First-principles data

Crystal & Space group & Case & Functional & Remark & Indium-115 isotropic HFC constant [MHz] & b(¹¹⁵In) (A∥ = a + 2b) [MHz] \\
\hline
zinc-blende InP & - & nearest-neighbor O_P–O_P pair, charge +1, spin 1/2, about Cs symmetry, nucleus: In with 1 O at 2.43 Å and 2 P at 2.62 Å, with the most spin & DD-PBE0 on HSE06 geometries & this charge is never the stable one; the isotropic part lacks core polarization & 3911 & 73.3 \\
wurtzite GaN & P63mc & In on Ga's site next to a vacancy of N, charge +2, spin 1/2, about Cs symmetry, nucleus: In with 3 N at 2.10 to 2.11 Å, part of the defect and with the most spin & HSE06 & the isotropic part lacks core polarization & 712 & 95.4 \\
bixbyite In2O3 & - & nearest-neighbor N_O–Zn_In pair, charge +3, spin 1/2, on the In site with 6 O at a mean 2.19 Å, about C1 symmetry, nucleus: In with 6 O at 2.10 to 2.24 Å, 3.03 Å from the atom with the most spin & HSE06 & the isotropic part lacks core polarization & 104 & 6.44 \\
C & Fd-3m, No. 227 & In_C defect, charge 0, spin 1/2, about C3v symmetry, nucleus: In with 12 C at 1.89 to 2.61 Å, part of the defect, 1.95 Å from the atom with the most spin & HSE06 & the isotropic part lacks core polarization & -364 & 151 \\
InGaZnO4 & P2/m, No. 10 & nearest-neighbor W_In–V_In pair, Ga and Zn ordered in rows, charge -1, spin 1/2, on the In site with 6 O at a mean 2.19 Å and the In site with 6 O at a mean 2.19 Å, about C1 symmetry, nucleus: In with 6 O at 2.15 to 2.25 Å, 3.35 Å from the atom with the most spin & r2SCAN on HSE06 geometries & sensitive to the k-mesh; the isotropic part lacks core polarization & 511 & 4.39 \\
zincite (ZnO) & - & nearest-neighbor In_Zn–N_O pair, charge +1, spin 1/2, about C1 symmetry, nucleus: In with 3 O at 2.05 to 2.07 Å and 1 N at 2.07 Å, part of the defect, 2.07 Å from the atom with the most spin & HSE06 & the isotropic part lacks core polarization & -221 & 3.91 \\
polar orthorhombic HfO2 & Pca21, No. 29 & In_Hf defect, charge +1, spin 1, about C1 symmetry, nucleus: In with 7 O at 2.06 to 2.44 Å, part of the defect, 2.33 Å from the atom with the most spin & r2SCAN on HSE06 geometries & a lower, rearranged state exists; the electron may be partly the host's own; the isotropic part lacks core polarization & -84.6 & 0.90 \\
diamond-cubic Ge & Fd-3m, No. 227 & nearest-neighbor In_Ge–V_Ge pair, at the measured lattice, charge 0, spin 1/2, about C2h symmetry, nucleus: In with 6 Ge at 2.87 to 2.90 Å, part of the defect, 2.87 Å from the atom with the most spin & r2SCAN on HSE06 geometries & probably depends on the cell's size; sensitive to the k-mesh; the isotropic part lacks core polarization; in a test radical the isotropic part was over 25% off the all-electron value & -100 & -6.01 \\